* Ag2CdPbSe2Te2 (Fmm2): PET-OMAD-S (machine-learned potential) formation energy per atom -0.1 eV/atom
* Mg2ScGe (P4/mmm): LDA density of electronic states g(E) within roughly 0.2 eV on either side of the Fermi level 0.343 states/eV per atom, mean Fermi velocity ⟨v_F⟩ 6.709 10⁵ m/s
* SnSiO4 (Cmmm): PET-OMat-S+D3(BJ) (machine-learned potential) average lattice thermal conductivity at 300 K 28.27 W m-1 K-1, direction-averaged lattice contribution to the thermal conductivity at 300 K with every element isotopically pure 29.37 W m-1 K-1
* Rb2Pt3Te4 (Fmmm): PBEsol direction-averaged hole mass m_h (harmonic mean) 0.366 m0, VRH shear modulus G 6.91 GPa, aggregate Young's modulus Y (VRH) 18.51 GPa, ν_H 0.338, longitudinal sound velocity v_l (polycrystalline) 1.938 km/s
* VRuCo2 (P4/mmm): optB88-vdW V/N 12 Å³ per atom
* VF2Cl2 (P2/c), under 3 GPa: MS1 (remark: doubtful: the run may have ended in a false, metastable or unconverged electronic or spin state) largest on-site spin moment 1.021 μB
* Ag2HgSnS4 (I-42m): PBEsol+D3(BJ) V/N 23 Å³ per atom
* TaNb2V2Mo (Cmmm): HSE06 V/N 16 Å³ per atom
* Zn2MgAl2 (I4/mmm): HSE06 computed E_gap 0.0 eV
* KSnH (Ama2), -2% biaxial strain in the (001) plane: PBEsol V/N 26 Å³ per atom
* CdSnSSe (P-6m2): PBEsol computed E_gap 0.0 eV
* SrInZn2Ga (Imm2): HISS computed E_gap 0.0 eV
* CsCdAs (P4/nmm): PBEsol V/N 31 Å³ per atom
* Ta5Fe (P4/mmm): EAM (force field) K_0 173 GPa
* CuAg2C3N3SeS2 (Cm): r²SCAN+D4 direction-averaged hole mass m_h (harmonic mean) 0.724 m0
* MgGaTlSe2Te2 (C2): HSE06 lattice parameter a 8.401 Å, lattice parameter b 12.00 Å, unit cell dimension c 5.945 Å, density ρ 5.433 g cm⁻³, mean nearest-neighbor separation 2.558 Å, conventional unit-cell parameter β 133.5 deg
* Cd3ZnTe4 (R3m): PBEsol K_0 43 GPa
* Ga2MoWO8F2 (P-4m2): r2SCAN (remark: without LO-TO splitting) highest optical phonon frequency at Γ 1025 cm⁻¹
* Fr2NaGaClF5 (I4mm): r2SCAN computed E_gap 5.0 eV
* MgVI4 (R-3m): r²SCAN+rVV10 net magnetization 0.5 μB/atom
* K2NiF4-type Ca2SiO4 (I4/mmm), +1.6% uniaxial strain along [110]: r2SCAN mean strain normal to the load axis -0.276 %
* SnSi5Ge4 (Imm2): HSE06 direction-averaged hole mass m_h (harmonic mean) 0.170 m0, formation energy referenced to the Imm2 phases of SnGe9 and SnSi9 23.01 meV atom⁻¹
* Zr2Te4SeS (Pm): SCAN+rVV10 formation energy per atom -1.0 eV/atom
* Zr2PdCu3Al2 (P3m1): MACE-MPA-0 (machine-learned potential) (remark: without LO-TO splitting) highest optical phonon frequency at Γ 297 cm⁻¹
* In4PAs3 (Pmm2): GFN1-xTB (tight binding) V/N 28 Å³ per atom
* Ca2ThTe2S2 (Cmmm): r2SCAN average distance d_avg from S to the 4 nearest atoms 2.930 Å
* Ga4B3Sb7 (R3m): PBEsol (remark: doubtful; metallic, and in good metals electrons carry most of the heat; the lattice part leaves out scattering by electrons, so may be too high) average lattice thermal conductivity at 300 K 20.67 W m-1 K-1, κ_L (⊥ c, 300 K) 23.52 W m-1 K-1, direction-averaged lattice contribution to the thermal conductivity at 300 K with every element isotopically pure 21.37 W m-1 K-1
* Ga7AlAs7Sb (R3m): PET-MAD-S 1.6+D3(BJ) (machine-learned potential) VRH shear modulus G 39.33 GPa, aggregate Young's modulus Y (VRH) 97.96 GPa, stiffness matrix element C11 122.6 GPa, stiffness matrix element C12 38.21 GPa, stiffness matrix element C13 30.42 GPa, stiffness matrix element C33 134.1 GPa
* Mg5CdZn2O8 (P4/mmm): HSE06 V/N 10 Å³ per atom
* Sr2GeSiN4 (I-4): r²SCAN+D3(BJ) (remark: without LO-TO splitting) highest optical phonon frequency at Γ 870 cm⁻¹
* SrMgAg (I4/mmm): PBEsol formation energy per atom -0.2 eV/atom
* WVC2 (R-3m), using the WTiC2 cell parameters: rev-vdW-DF2 density of electronic states g(E) within roughly 0.2 eV on either side of the Fermi level 0.580 states/eV per atom, mean Fermi velocity ⟨v_F⟩ 5.241 10⁵ m/s